Simulation summary

MnNb2S6 [C2/m], 2D form, 1-layer slab; HSE06 (remark: not the ground state); density of states within about 0.2 eV of the Fermi energy: 0.185 states/eV per atom; spin polarisation of the electronic states near the Fermi level: -80.37 %; maximum atom-resolved spin moment: 3.516 μB